Computed values

bare amorphous HfO2, etch step CH3F(g) → CH3 (on 1 O) + F (on 1 Hf), with the surface's O-Hf formed, and Hf-O parted (CH3F breaking its C-F bond), 1.19 nm² cell by transition-state theory on HSE06-D3(BJ)//r2SCAN+rVV10 (remark: not checked against measurements; one patch of a glass that a learned potential made) → log10 of the rate of crossing the barrier in s⁻¹ (from the gas at 1 Torr, per free site, 250 °C) -1.6, log10 of the rate of crossing the barrier in s⁻¹ (from the gas at 1 Torr, per free site, 600 °C) -0.1, log10 of the rate constant of crossing the barrier in s⁻¹ (from the adsorbed state, 25 °C) -8.2, log10 of the rate constant of crossing the barrier in s⁻¹ (from the adsorbed state, 250 °C) 0.5, log10 of the rate constant of crossing the barrier in s⁻¹ (from the adsorbed state, 600 °C) 5.2
the product complex of the gas-phase reaction Hf(CH3O)(MeCp)2(CH3) + HOSiH2OSiH2OH → Hf(OSiH2OSiH2OH)(CH3O)(MeCp)(CH3) + MeCpH, singlet; path: direct proton transfer from the second OH; second reactant: a molecular model of a pair of neighbouring silanols; surface modeled: silica; MeCpH: 1-methylcyclopentadiene by ωB97X-D3(BJ) → entropy at 298 K and 1 bar relative to the separated reactants -191.3 J/(mol K), Hf-O distance (additional bond between the two reactants) 2.47 Å, Hf-O Mayer bond order (additional bond between the two reactants) 0.26, total Hirshfeld charge on the first reactant's atoms 0.20 e